Calculated properties

formula; system; functional; remark; result
gaseous Mo(NtBu)2H2; name: bis(tert-butylimido)dihydridomolybdenum; binary-encounter-Bethe (BEB) theory on Hartree-Fock orbitals with an ωB97M-V threshold; "not checked against measurements; Hartree-Fock's electronic state may differ from DFT's"; "maximum of the total ionization cross section σ_ion(E) for electron collisions 29.5 Å²; peak position of the electron-impact ionization cross section 76 eV"
gaseous InClBr2; name: dibromochloroindium; binary-encounter-Bethe (BEB) theory on Hartree-Fock orbitals with an ωB97M-V threshold; not checked against measurements; "maximum of the total ionization cross section σ_ion(E) for electron collisions 13.9 Å²; peak position of the electron-impact ionization cross section 68 eV"
gaseous HfOCl2; name: dichlorooxohafnium; binary-encounter-Bethe (BEB) theory on Hartree-Fock orbitals with an ωB97M-V threshold; "not checked against measurements; Hartree-Fock's electronic state may differ from DFT's"; "maximum of the total ionization cross section σ_ion(E) for electron collisions 11.1 Å²; peak position of the electron-impact ionization cross section 77 eV"
gaseous GeCl3(acac); name: (acetylacetonato)trichlorogermane; binary-encounter-Bethe (BEB) theory on Hartree-Fock orbitals with an ωB97M-V threshold; not checked against measurements; "maximum of the total ionization cross section σ_ion(E) for electron collisions 24.6 Å²; peak position of the electron-impact ionization cross section 78 eV"
gaseous BMe2(OSiH3); name: dimethyl(siloxy)borane; binary-encounter-Bethe (BEB) theory on Hartree-Fock orbitals with an ωB97M-V threshold; not checked against measurements; "maximum of the total ionization cross section σ_ion(E) for electron collisions 12.7 Å²; peak position of the electron-impact ionization cross section 76 eV"
gaseous In(C5Me5); name: (pentamethylcyclopentadienyl)indium; binary-encounter-Bethe (BEB) theory on Hartree-Fock orbitals with an ωB97M-V threshold; not checked against measurements; "maximum of the total ionization cross section σ_ion(E) for electron collisions 28.8 Å²; peak position of the electron-impact ionization cross section 72 eV"
gaseous SnMe3(vinyl); name: trimethyl(vinyl)tin; binary-encounter-Bethe (BEB) theory on Hartree-Fock orbitals with an ωB97M-V threshold; not checked against measurements; "maximum of the total ionization cross section σ_ion(E) for electron collisions 17.7 Å²; peak position of the electron-impact ionization cross section 69 eV"
gaseous ScBr2(NH2); name: amidodibromoscandium; binary-encounter-Bethe (BEB) theory on Hartree-Fock orbitals with an ωB97M-V threshold; "not checked against measurements; Hartree-Fock's electronic state may differ from DFT's"; "maximum of the total ionization cross section σ_ion(E) for electron collisions 13.8 Å²; peak position of the electron-impact ionization cross section 65 eV"
gaseous ClOF; name: fluorooxochlorine; binary-encounter-Bethe (BEB) theory on Hartree-Fock orbitals with an ωB97M-V threshold; not checked against measurements; "maximum of the total ionization cross section σ_ion(E) for electron collisions 5.06 Å²; peak position of the electron-impact ionization cross section 101 eV"
gaseous ZrCl2(OEt); name: dichloro(ethoxo)zirconium; binary-encounter-Bethe (BEB) theory on Hartree-Fock orbitals with an ωB97M-V threshold; "not checked against measurements; Hartree-Fock's electronic state may differ from DFT's"; "maximum of the total ionization cross section σ_ion(E) for electron collisions 16.8 Å²; peak position of the electron-impact ionization cross section 76 eV"
gaseous FeH2; name: iron dihydride; binary-encounter-Bethe (BEB) theory on Hartree-Fock orbitals with an ωB97M-V threshold; "not checked against measurements; Hartree-Fock's electronic state may differ from DFT's"; "maximum of the total ionization cross section σ_ion(E) for electron collisions 4.47 Å²; peak position of the electron-impact ionization cross section 64 eV"
gaseous NbFCl; name: chlorofluoroniobium; binary-encounter-Bethe (BEB) theory on Hartree-Fock orbitals with an ωB97M-V threshold; "not checked against measurements; Hartree-Fock's electronic state may differ from DFT's"; "maximum of the total ionization cross section σ_ion(E) for electron collisions 8.59 Å²; peak position of the electron-impact ionization cross section 76 eV"
gaseous TiF2(OH); name: difluoro(hydroxo)titanium; binary-encounter-Bethe (BEB) theory on Hartree-Fock orbitals with an ωB97M-V threshold; "not checked against measurements; Hartree-Fock's electronic state may differ from DFT's"; "maximum of the total ionization cross section σ_ion(E) for electron collisions 6.63 Å²; peak position of the electron-impact ionization cross section 111 eV"
gaseous SnCl(NH2)3; name: triamidochlorotin; binary-encounter-Bethe (BEB) theory on Hartree-Fock orbitals with an ωB97M-V threshold; not checked against measurements; "maximum of the total ionization cross section σ_ion(E) for electron collisions 14.1 Å²; peak position of the electron-impact ionization cross section 74 eV"
gaseous GeF3; name: trifluorogermyl radical; binary-encounter-Bethe (BEB) theory on Hartree-Fock orbitals with an ωB97M-V threshold; -; maximum of the total ionization cross section σ_ion(E) for electron collisions 5.25 Å²
gaseous W(CO)5(N2); name: pentacarbonyl(dinitrogen)tungsten; binary-encounter-Bethe (BEB) theory on Hartree-Fock orbitals with an ωB97M-V threshold; "not checked against measurements; its ionization threshold is unsure; Hartree-Fock's electronic state may differ from DFT's"; "maximum of the total ionization cross section σ_ion(E) for electron collisions 20.6 Å²; peak position of the electron-impact ionization cross section 89 eV"